Relaxed structures from a DFT study of Ru on Si's site at the 30° Shockley partial in Si (Fd-3m)

They can include metastable forms and reference structures, such as a clean host or a free molecule. Learned potentials proposed many of the starting structures, and made any amorphous part.

The defect in the dipole's cell (RuSi575, charge -1, net moment 1 μB), relaxed in r2SCAN:
576
Lattice="20.5541 -18.8822 0.9265 19.5229 18.8822 -0.7957 0 0 15.3992" pbc="T T T"
Si 11.989 9.034 -0.312
Si 27.567 9.822 -0.268
Si 16.498 5.889 -0.151
Si 25.382 6.669 -0.181
Si 25.362 9.018 -0.187
Si 14.231 9.814 -0.197
Si 14.254 12.182 -0.17
Si 21.017 2.74 -0.053
Si 16.549 3.532 -0.088
Si 23.225 3.53 -0.081
Si 23.171 5.882 -0.13
Si 18.724 6.668 -0.125
Si 18.705 9.024 -0.136
Si 20.93 9.806 -0.134
Si 20.938 12.163 -0.102
Si 23.158 12.949 -0.131
Si 16.497 12.955 -0.109
Si 23.193 15.306 -0.063
Si 16.554 15.315 -0.032
Si 18.798 16.107 -0.012
Si 12.378 -0.411 0.138
Si 14.549 0.389 0.064
Si 21.116 0.386 0.052
Si 25.74 -2.736 0.233
Si 12.422 -2.779 0.263
Si 28.091 -6.648 0.408
Si 10.288 -6.036 0.433
Si 10.284 -3.728 0.435
Si 30.309 -5.793 0.532
Si 30.218 -3.38 0.55
Si 8.048 -6.728 0.554
Si 5.877 -2.773 0.671
Si 5.95 -0.391 0.85
Si 32.55 -2.714 0.873
Si 3.786 0.411 0.943
Si 39.546 -0.407 1.072
Si 37.353 0.396 1.126
Si 4.062 2.767 1.163
Si 6.331 3.535 1.243
Si 32.81 -0.377 1.291
Si 6.376 5.9 1.319
Si 33.1 3.591 1.433
Si 33.126 5.933 1.478
Si 8.625 6.657 1.519
Si 30.89 2.84 1.641
Si 28.699 6.712 1.604
Si 28.688 9.051 1.628
Si 10.877 9.851 1.585
Si 9.184 -0.624 1.716
Si 10.947 2.696 1.68
Si 13.134 5.881 1.682
Si 26.504 5.891 1.732
Si 15.355 9.031 1.741
Si 24.253 9.798 1.748
Si 24.348 2.742 1.842
Si 13.172 3.518 1.761
Si 26.548 3.538 1.778
Si 19.841 5.88 1.809
Si 15.366 6.669 1.759
Si 22.059 6.664 1.797
Si 22.037 9.016 1.787
Si 17.588 9.811 1.786
Si 24.253 12.147 1.775
Si 17.605 12.171 1.818
Si 19.835 12.954 1.832
Si 28.781 -0.477 1.865
Si 24.477 0.389 1.925
Si 17.678 2.744 1.86
Si 19.896 3.526 1.863
Si 19.886 15.312 1.905
Si 22.111 16.107 1.885
Si 15.595 -0.4 2.038
Si 22.272 -0.399 1.967
Si 11.244 0.369 2.035
Si 17.8 0.391 1.999
Si 17.961 -16.116 2.097
Si 20.187 -15.317 2.08
Si 20.181 -3.533 2.107
Si 15.725 -2.754 2.124
Si 22.398 -2.752 2.108
Si 20.241 -12.959 2.15
Si 15.815 -12.164 2.203
Si 22.471 -12.17 2.167
Si 15.82 -9.814 2.227
Si 22.495 -9.808 2.195
Si 18.036 -9.027 2.19
Si 24.728 -9.018 2.242
Si 18.017 -6.674 2.176
Si 24.734 -6.65 2.218
Si 13.57 -5.907 2.24
Si 20.234 -5.888 2.165
Si 13.527 -3.554 2.19
Si 26.992 -3.438 2.155
Si 30.84 0.561 2.24
Si 11.387 -9.068 2.346
Si 26.967 -5.827 2.293
Si 9.169 -2.885 2.326
Si 29.201 -9.842 2.403
Si 11.375 -6.73 2.369
Ru 29.155 -2.685 2.418
Si 31.445 -6.65 2.475
Si 6.942 -5.958 2.499
Si 6.96 -3.619 2.546
Si 33.696 -5.9 2.672
Si 7.255 0.367 2.698
Si 33.74 -3.535 2.755
Si 36.008 -2.775 2.828
Si 2.714 -0.405 2.861
Si 0.523 0.4 2.915
Si 36.279 -0.419 3.045
Si 34.111 0.38 3.137
Si 7.475 2.709 3.151
Si 34.195 2.759 3.309
Si 32.024 6.71 3.421
Si 9.745 3.437 3.536
Si 29.79 3.7 3.531
Si 9.751 5.829 3.477
Si 29.786 6.011 3.536
Si 11.991 9.032 3.539
Si 11.987 6.652 3.58
Si 27.582 9.807 3.582
Si 14.315 2.736 3.727
Si 27.657 2.743 3.696
Si 16.492 5.884 3.7
Si 23.181 5.881 3.718
Si 18.719 6.666 3.726
Si 25.393 6.671 3.665
Si 18.704 9.023 3.713
Si 25.368 9.021 3.662
Si 14.23 9.815 3.656
Si 20.929 9.808 3.715
Si 14.252 12.185 3.682
Si 20.944 12.165 3.745
Si 16.495 12.955 3.748
Si 23.167 12.951 3.717
Si 27.707 0.364 3.794
Si 21.026 2.741 3.795
Si 16.542 3.526 3.764
Si 23.235 3.527 3.767
Si 16.549 15.315 3.828
Si 23.214 15.309 3.781
Si 18.788 16.106 3.846
Si 18.956 -0.396 3.914
Si 25.525 -0.4 3.898
Si 14.437 0.386 3.946
Si 21.16 0.388 3.89
Si 21.273 -16.114 3.997
Si 16.877 -15.316 4.045
Si 23.515 -15.318 4.022
Si 16.849 -3.54 4.048
Si 23.545 -3.533 4.049
Si 19.057 -2.75 4.021
Si 12.224 -0.429 4.045
Si 16.916 -12.96 4.11
Si 23.576 -12.957 4.094
Si 19.135 -12.171 4.084
Si 19.148 -9.814 4.111
Si 21.372 -9.028 4.115
Si 21.358 -6.671 4.097
Si 16.903 -5.893 4.101
Si 23.584 -5.888 4.122
Si 12.414 -2.775 4.12
Si 25.776 -2.744 4.062
Si 25.818 -12.178 4.16
Si 12.507 -9.84 4.241
Si 25.849 -9.81 4.18
Si 14.712 -9.032 4.162
Si 14.693 -6.682 4.153
Si 28.107 -6.638 4.243
Si 28.087 -9.02 4.297
Si 10.244 -5.917 4.29
Si 10.224 -3.556 4.298
Si 30.428 -3.486 4.304
Si 8.045 -6.728 4.406
Si 30.356 -5.855 4.386
Si 5.917 -2.791 4.513
Si 6.129 -0.429 4.636
Si 32.668 -2.761 4.713
Si 3.922 0.393 4.746
Si 30.92 0.588 4.693
Si 32.973 -0.415 5.035
Si 39.489 -0.406 4.961
Si 37.295 0.394 5.026
Si 4.081 2.758 5.002
Si 6.344 3.523 5.076
Si 6.384 5.893 5.159
Si 33.127 3.605 5.252
Si 33.137 5.943 5.322
Si 30.93 2.841 5.359
Si 8.629 6.652 5.363
Si 10.883 9.827 5.448
Si 10.919 2.682 5.544
Si 13.124 5.869 5.536
Si 28.697 6.713 5.499
Si 28.687 9.051 5.501
Si 13.156 3.502 5.615
Si 26.547 3.533 5.621
Si 26.501 5.888 5.584
Si 15.359 6.661 5.61
Si 22.061 6.663 5.642
Si 15.354 9.024 5.59
Si 22.036 9.016 5.635
Si 17.588 9.805 5.636
Si 24.252 9.796 5.597
Si 24.249 12.145 5.629
Si 28.979 -0.384 5.665
Si 17.683 2.745 5.706
Si 24.346 2.742 5.7
Si 19.899 3.527 5.709
Si 19.843 5.882 5.656
Si 17.61 12.165 5.666
Si 19.84 12.952 5.679
Si 19.895 15.31 5.75
Si 22.123 16.108 5.726
Si 15.63 -0.401 5.843
Si 22.25 -0.402 5.846
Si 17.826 0.392 5.818
Si 24.447 0.389 5.817
Si 20.179 -15.318 5.936
Si 17.95 -16.118 5.956
Si 20.235 -12.96 6.003
Si 15.823 -12.158 6.048
Si 22.465 -12.17 6.019
Si 22.489 -9.81 6.044
Si 18.039 -9.025 6.041
Si 18.016 -6.672 6.029
Si 20.234 -5.889 6.016
Si 13.533 -3.558 6.037
Si 20.182 -3.534 5.956
Si 26.935 -3.504 6.037
Si 15.729 -2.755 5.965
Si 22.401 -2.754 5.955
Si 11.086 0.349 5.985
Si 15.823 -9.809 6.077
Si 24.723 -9.027 6.092
Si 24.722 -6.663 6.064
Si 13.575 -5.911 6.082
Si 26.957 -5.87 6.137
Si 29.181 -2.709 6.115
Si 11.387 -9.072 6.171
Si 11.378 -6.735 6.169
Si 29.202 -9.847 6.25
Si 31.458 -6.681 6.342
Si 9.141 -2.874 6.304
Si 6.935 -5.96 6.353
Si 6.941 -3.623 6.425
Si 33.7 -5.906 6.537
Si 33.771 -3.539 6.64
Si 36.018 -2.769 6.702
Si 2.776 -0.404 6.659
Si 0.582 0.399 6.725
Si 7.088 0.395 6.651
Si 36.15 -0.401 6.941
Si 9.139 -0.621 6.96
Si 33.939 0.418 7.041
Si 7.445 2.726 7.021
Si 34.156 2.779 7.165
Si 9.743 5.833 7.332
Si 32.028 6.712 7.269
Si 9.729 3.444 7.392
Si 29.852 3.534 7.365
Si 29.831 5.896 7.379
Si 11.985 6.643 7.437
Si 11.996 9.019 7.396
Si 27.567 9.821 7.43
Si 27.661 2.755 7.542
Si 16.498 5.889 7.55
Si 25.383 6.666 7.514
Si 25.362 9.016 7.51
Si 14.235 9.805 7.507
Si 14.263 12.172 7.533
Si 27.854 0.407 7.607
Si 14.328 2.737 7.574
Si 21.018 2.739 7.645
Si 16.548 3.532 7.612
Si 23.227 3.529 7.617
Si 23.172 5.881 7.569
Si 18.724 6.668 7.575
Si 18.705 9.025 7.564
Si 20.929 9.807 7.565
Si 20.938 12.164 7.598
Si 23.158 12.95 7.569
Si 16.504 12.951 7.595
Si 23.192 15.306 7.638
Si 25.638 -0.397 7.717
Si 21.118 0.385 7.75
Si 16.574 15.31 7.679
Si 18.811 16.106 7.696
Si 21.287 -16.114 7.84
Si 12.377 -0.412 7.837
Si 18.913 -0.398 7.774
Si 14.548 0.389 7.763
Si 16.858 -15.319 7.9
Si 23.527 -15.321 7.862
Si 23.581 -12.961 7.938
Si 19.13 -12.173 7.936
Si 21.358 -6.671 7.947
Si 16.841 -3.538 7.898
Si 23.54 -3.531 7.9
Si 19.05 -2.751 7.869
Si 25.771 -2.747 7.928
Si 16.907 -12.961 7.962
Si 25.823 -12.188 8.005
Si 19.147 -9.816 7.962
Si 25.846 -9.818 8.028
Si 14.707 -9.035 8.012
Si 21.371 -9.029 7.966
Si 14.683 -6.685 8.005
Si 16.893 -5.892 7.952
Si 23.585 -5.889 7.972
Si 12.42 -2.78 7.962
Si 12.493 -9.824 8.091
Si 28.085 -9.034 8.147
Si 28.09 -6.652 8.098
Si 10.288 -6.037 8.132
Si 10.283 -3.728 8.133
Si 30.33 -3.441 8.149
Si 30.329 -5.834 8.211
Si 8.048 -6.729 8.253
Si 5.876 -2.773 8.372
Si 32.604 -2.722 8.542
Si 5.95 -0.391 8.55
Si 3.785 0.411 8.643
Si 39.55 -0.407 8.772
Si 37.358 0.397 8.825
Si 4.062 2.766 8.863
Si 6.33 3.534 8.943
Si 32.822 -0.378 8.985
Si 6.375 5.899 9.019
Si 33.113 3.604 9.131
Si 33.132 5.943 9.177
Si 8.625 6.653 9.219
Si 30.904 2.869 9.343
Si 28.7 6.712 9.3
Si 28.688 9.051 9.326
Si 10.875 9.845 9.287
Si 9.183 -0.625 9.416
Si 10.947 2.695 9.38
Si 13.135 5.877 9.387
Si 26.504 5.893 9.427
Si 15.356 9.029 9.445
Si 24.253 9.799 9.445
Si 24.349 2.743 9.541
Si 13.172 3.515 9.463
Si 26.549 3.54 9.471
Si 19.841 5.881 9.507
Si 15.366 6.667 9.461
Si 22.058 6.665 9.494
Si 22.037 9.017 9.486
Si 17.589 9.809 9.489
Si 24.254 12.148 9.474
Si 17.607 12.169 9.523
Si 19.837 12.953 9.535
Si 28.826 -0.379 9.627
Si 24.478 0.389 9.623
Si 17.677 2.744 9.558
Si 19.895 3.526 9.56
Si 19.89 15.31 9.613
Si 22.114 16.107 9.59
Si 15.594 -0.401 9.737
Si 22.272 -0.4 9.666
Si 11.243 0.368 9.735
Si 17.799 0.391 9.696
Si 17.962 -16.116 9.797
Si 20.187 -15.319 9.78
Si 20.239 -12.961 9.85
Si 20.179 -3.534 9.803
Si 15.723 -2.755 9.821
Si 22.397 -2.753 9.803
Si 15.82 -12.159 9.903
Si 22.468 -12.175 9.866
Si 15.822 -9.81 9.927
Si 22.487 -9.816 9.894
Si 18.038 -9.026 9.889
Si 24.72 -9.035 9.941
Si 18.017 -6.673 9.875
Si 24.711 -6.672 9.917
Si 13.57 -5.907 9.939
Si 20.234 -5.889 9.863
Si 13.525 -3.554 9.888
Si 26.904 -3.521 9.906
Si 11.387 -9.068 10.045
Si 26.943 -5.884 9.996
Si 9.169 -2.885 10.026
Si 29.129 -2.703 10.004
Si 30.888 0.61 9.959
Si 29.199 -9.846 10.103
Si 11.375 -6.729 10.068
Si 31.447 -6.654 10.175
Si 6.942 -5.958 10.198
Si 6.961 -3.619 10.246
Si 33.699 -5.904 10.371
Si 7.255 0.367 10.398
Si 33.741 -3.539 10.455
Si 36.011 -2.775 10.529
Si 2.715 -0.405 10.562
Si 0.524 0.399 10.616
Si 36.287 -0.419 10.744
Si 34.12 0.379 10.836
Si 7.475 2.709 10.851
Si 34.196 2.761 11.009
Si 32.026 6.714 11.121
Si 9.746 3.437 11.236
Si 29.789 3.713 11.234
Si 9.751 5.829 11.179
Si 29.786 6.022 11.237
Si 11.988 9.038 11.243
Si 11.985 6.655 11.282
Si 27.582 9.808 11.28
Si 14.316 2.734 11.428
Si 27.648 2.77 11.4
Si 16.493 5.883 11.401
Si 23.18 5.884 11.415
Si 18.72 6.665 11.426
Si 25.39 6.677 11.359
Si 18.706 9.022 11.414
Si 25.367 9.026 11.358
Si 14.228 9.818 11.357
Si 20.93 9.807 11.415
Si 14.246 12.188 11.388
Si 20.945 12.164 11.446
Si 16.49 12.956 11.449
Si 23.168 12.95 11.417
Si 27.693 0.403 11.521
Si 21.023 2.742 11.492
Si 16.542 3.525 11.464
Si 23.231 3.53 11.462
Si 16.537 15.316 11.534
Si 23.218 15.308 11.483
Si 18.781 16.106 11.549
Si 18.952 -0.396 11.611
Si 25.52 -0.396 11.599
Si 14.437 0.385 11.646
Si 21.155 0.389 11.586
Si 21.273 -16.114 11.698
Si 16.879 -15.316 11.746
Si 23.515 -15.319 11.722
Si 16.845 -3.54 11.745
Si 19.052 -2.75 11.716
Si 12.224 -0.429 11.744
Si 16.916 -12.96 11.81
Si 23.575 -12.959 11.795
Si 19.135 -12.172 11.784
Si 19.145 -9.815 11.811
Si 21.369 -9.031 11.816
Si 21.352 -6.674 11.798
Si 16.903 -5.893 11.801
Si 23.577 -5.894 11.827
Si 23.522 -3.537 11.753
Si 12.414 -2.775 11.82
Si 25.742 -2.744 11.791
Si 25.817 -12.182 11.861
Si 12.508 -9.837 11.941
Si 25.844 -9.814 11.882
Si 14.713 -9.031 11.861
Si 14.693 -6.681 11.852
Si 28.084 -9.032 12.001
Si 28.091 -6.651 11.953
Si 10.245 -5.917 11.99
Si 10.224 -3.555 11.998
Si 30.334 -3.443 12.001
Si 8.046 -6.728 12.105
Si 30.329 -5.831 12.062
Si 5.92 -2.792 12.214
Si 6.13 -0.429 12.337
Si 32.621 -2.737 12.376
Si 3.922 0.394 12.447
Si 30.924 0.606 12.414
Si 32.978 -0.405 12.733
Si 39.489 -0.407 12.662
Si 37.295 0.394 12.729
Si 4.082 2.759 12.703
Si 6.344 3.525 12.777
Si 6.384 5.894 12.861
Si 33.129 3.608 12.954
Si 33.138 5.946 13.022
Si 30.927 2.86 13.066
Si 8.63 6.654 13.064
Si 10.87 9.858 13.14
Si 10.92 2.682 13.245
Si 13.124 5.871 13.236
Si 28.695 6.719 13.201
Si 28.687 9.056 13.201
Si 13.156 3.502 13.315
Si 26.533 3.558 13.319
Si 26.494 5.906 13.282
Si 15.359 6.662 13.31
Si 22.061 6.663 13.341
Si 15.353 9.026 13.29
Si 22.037 9.015 13.335
Si 17.588 9.806 13.335
Si 24.253 9.796 13.297
Si 24.25 12.144 13.329
Si 28.968 -0.358 13.379
Si 17.683 2.744 13.405
Si 24.338 2.75 13.396
Si 19.899 3.527 13.408
Si 19.844 5.881 13.355
Si 17.609 12.166 13.366
Si 19.839 12.952 13.379
Si 19.893 15.31 13.449
Si 22.122 16.108 13.426
Si 15.63 -0.402 13.543
Si 22.24 -0.399 13.542
Si 17.825 0.392 13.518
Si 24.433 0.397 13.516
Si 20.178 -15.318 13.637
Si 17.95 -16.118 13.658
Si 20.234 -12.96 13.703
Si 15.824 -12.157 13.749
Si 22.464 -12.17 13.72
Si 22.488 -9.81 13.745
Si 18.038 -9.025 13.741
Si 18.015 -6.673 13.729
Si 20.232 -5.889 13.718
Si 13.533 -3.557 13.737
Si 20.168 -3.535 13.654
Si 15.73 -2.756 13.665
Si 22.38 -2.752 13.655
Si 11.087 0.349 13.685
Si 15.823 -9.808 13.777
Si 24.721 -9.027 13.795
Si 24.718 -6.663 13.768
Si 13.575 -5.91 13.782
Si 26.951 -5.867 13.848
Si 26.909 -3.498 13.752
Si 11.388 -9.07 13.871
Si 11.379 -6.733 13.87
Si 29.143 -2.683 13.851
Si 29.2 -9.844 13.954
Si 31.431 -6.636 14.043
Si 9.143 -2.874 14.005
Si 6.937 -5.961 14.053
Si 6.944 -3.623 14.125
Si 33.682 -5.891 14.233
Si 33.7 -3.524 14.338
Si 35.973 -2.766 14.394
Si 2.775 -0.404 14.359
Si 0.582 0.399 14.426
Si 7.089 0.396 14.351
Si 36.145 -0.402 14.64
Si 9.139 -0.621 14.66
Si 7.446 2.727 14.721
Si 33.935 0.414 14.751
Si 34.152 2.777 14.867
Si 9.743 5.835 15.032
Si 32.028 6.712 14.97
Si 9.73 3.446 15.092
Si 29.845 3.54 15.072
Si 29.829 5.901 15.08
Si 11.982 6.654 15.13
Si 27.647 2.78 15.232
Si 27.832 0.444 15.309
Si 14.329 2.737 15.273
Si 25.625 -0.388 15.406
Si 21.287 -16.114 15.541
Si 18.912 -0.398 15.474
Si 16.855 -15.32 15.601
Si 23.527 -15.32 15.562
Si 23.581 -12.96 15.639
Si 19.129 -12.173 15.636
Si 21.36 -6.67 15.649
Si 16.84 -3.538 15.6
Si 23.521 -3.528 15.593
Si 19.048 -2.751 15.572
Si 16.906 -12.962 15.662
Si 25.822 -12.186 15.706
Si 19.147 -9.816 15.662
Si 25.847 -9.816 15.73
Si 14.707 -9.035 15.713
Si 21.371 -9.028 15.667
Si 14.683 -6.685 15.705
Si 16.893 -5.892 15.653
Si 23.586 -5.884 15.677
Si 12.493 -9.823 15.792
Si 28.082 -9.027 15.849
